{"compound": "MgPtSn", "space_group": "F-43m", "system": "wavelength: 633, thickness: 10", "method": "PBEsol, from the optical spectrum", "Drude plasma energy ħω_p [eV]": 7.21}
{"compound": "Zn5La2Ca3Se4", "space_group": "R-3m, No. 166", "system": "wavelength: 633, thickness: 10", "method": "r2SCAN, from the optical spectrum", "Drude plasma energy ħω_p [eV]": 1.90}
{"compound": "Li2PdPt", "space_group": "P-6m2", "method": "r2SCAN, from the optical spectrum", "Drude plasma energy ħω_p [eV]": 6.60}
{"compound": "GaPt3", "space_group": "I4/mcm, No. 140", "method": "r2SCAN, from the optical spectrum", "Drude plasma energy ħω_p [eV]": 4.05}
{"compound": "Y2HS2", "space_group": "P4/nmm, No. 129", "method": "r2SCAN+rVV10, from the optical spectrum", "Drude plasma energy ħω_p [eV]": 3.53}
{"compound": "Ta2PdSe6", "space_group": "C2/m, No. 12", "method": "r2SCAN+rVV10, from the optical spectrum", "Drude plasma energy ħω_p [eV]": 1.58}
{"compound": "Nb2ReAl", "space_group": "Fm-3m", "system": "wavelength: 633, thickness: 10", "method": "PBEsol, from the optical spectrum", "Drude plasma energy ħω_p [eV]": 4.65}
{"compound": "SnCdPt", "space_group": "F-43m, No. 216", "system": "wavelength: 633, thickness: 10", "method": "r2SCAN, from the optical spectrum", "Drude plasma energy ħω_p [eV]": 7.14}
{"compound": "ZrHSe", "space_group": "P-6m2", "method": "r2SCAN+rVV10, from the optical spectrum", "Drude plasma energy ħω_p [eV]": 5.77}
{"compound": "Co2ScGe2", "space_group": "I4/mmm, No. 139", "method": "r2SCAN, from the optical spectrum", "Drude plasma energy ħω_p [eV]": 3.15}
{"compound": "KTa3S6", "space_group": "R32", "method": "r2SCAN+rVV10, from the optical spectrum", "Drude plasma energy ħω_p [eV]": 2.53}
{"compound": "KSr2Cu2I2", "space_group": "P-6m2", "system": "wavelength: 633, thickness: 10", "method": "r2SCAN, from the optical spectrum", "Drude plasma energy ħω_p [eV]": 3.03}